DFT results

1. monoclinic ordered Bi₂Se₀.₅S₂.₅ (P2₁/m, monoclinic): DFT-r2SCAN average high-frequency dielectric constant 11.32, orientationally averaged refractive index in the long-wavelength limit 3.364
2. trigonal Cs₃BiSbBr₉ (P3m1, trigonal): DFT-PBEsol average high-frequency dielectric constant 4.374, orientationally averaged refractive index in the long-wavelength limit 2.091, optical birefringence (extraordinary minus ordinary) -0.005
3. orthorhombic NaMgSb (Cmc2₁, orthorhombic): DFT-PBEsol (remark: doubtful) average high-frequency dielectric constant 9.075, orientationally averaged refractive index in the long-wavelength limit 3.012
4. monoclinic AgInI₄ (P2/m, monoclinic): PBE+D3(BJ) (remark: doubtful) average high-frequency dielectric constant 6.995, orientationally averaged refractive index in the long-wavelength limit 2.645
5. rhombohedral ordered Ba₀.₅Sr₀.₅TiO₃ (R3m, rhombohedral): DFT-PBEsol average high-frequency dielectric constant 6.129, orientationally averaged refractive index in the long-wavelength limit 2.476, optical birefringence (extraordinary minus ordinary) -0.061; vs measured: Ba0.5Sr0.5TiO3 (alloy, Pm-3m): electronic permittivity 5.72 (298 K, square of refractive index, film deposited at 40% OMR, refractive index squared), refractive index 2.37 (film, at 600 nm, 298 K)
6. rhombohedral Rb₂Sn₂O₃ (R3̄m, rhombohedral): DFT-PBE (remark: doubtful) average high-frequency dielectric constant 4.741, orientationally averaged refractive index in the long-wavelength limit 2.177
7. trigonal MgZn₂Si₃N₆ (P31m, trigonal): DFT-PBE (remark: doubtful) average high-frequency dielectric constant 5.449
8. monoclinic YInSi₂O₇ (C2, monoclinic): DFT-PBEsol average high-frequency dielectric constant 3.380, orientationally averaged refractive index in the long-wavelength limit 1.838
9. Y2Sc3AlIn2N8 (Pmm2): DFT-PBE (remark: doubtful) average high-frequency dielectric constant 9.512, orientationally averaged refractive index in the long-wavelength limit 3.084
10. cubic Cs₂KScH₆ (Fm3̄m, cubic): AM05 average high-frequency dielectric constant 3.287
11. monoclinic ordered Ga₀.₂₅Al₀.₇₅P₀.₂₅As₀.₇₅ (Pm, monoclinic): DFT-PBEsol (remark: doubtful) average high-frequency dielectric constant 10.04, orientationally averaged refractive index in the long-wavelength limit 3.168
12. Na5Li3O4 (P-43m): DFT-PBEsol average high-frequency dielectric constant 3.096, orientationally averaged refractive index in the long-wavelength limit 1.760, optical birefringence (extraordinary minus ordinary) 0.000